crystal & system & theory & remark & transition-state interatomic distance of the H–O bond made in the reaction [angstrom] & transition-state interatomic distance of the N–Ti bond made in the reaction [angstrom] & d(H–N) at the TS (bond cleaved) [angstrom] & lower bound on the TS imaginary frequency [cm⁻¹] \\
\hline
bare rutile TiO$_{2}$(110) & reaction NH3 → NH2* + H* (dissociative adsorption), 1.15 nm² cell & r²SCAN+rVV10 & sensitive to the slab's thickness & 1.09 & 2.00 & 1.51 & 298 \\